Calculated properties

Crystal, Space group, Case, Functional, Remark, Result
Ti₂N, P4₂/mnm, "Sn impurity, rich limits set by the pure elements or spontaneous vacancies, ignoring other compounds", r²SCAN, this method missed its lab check; this route is in doubt, "equilibrium activation energy Q for diffusion via Ti vacancies in the Ti-rich limit, measured from its lowest-energy site 4.81 eV; equilibrium activation energy for diffusion by the Ti vacancy mechanism, relative to its most stable site (N-rich limit) 2.60 eV"
TiSi₂, Fddd, "Hf impurity, rich limits set by the pure elements or spontaneous vacancies, ignoring other compounds", optB86b-vdW on r2SCAN geometries, the same calculation in r2SCAN missed its lab check; this route is in doubt, "equilibrium activation energy Q for diffusion via Ti vacancies in the Ti-rich limit, measured from its lowest-energy site 7.73 eV; equilibrium activation energy for diffusion by the Ti vacancy mechanism, relative to its most stable site (Si-rich limit) 6.08 eV"
Ti₅Si₃, P6₃/mcm, "Co impurity, rich limits set by the pure elements or spontaneous vacancies, ignoring other compounds", r²SCAN, this method missed its lab check, "equilibrium activation energy Q for diffusion via Ti vacancies in the Ti-rich limit, measured from its lowest-energy site 6.35 eV; equilibrium activation energy for diffusion by the Ti vacancy mechanism, relative to its most stable site (Si-rich limit) 4.11 eV"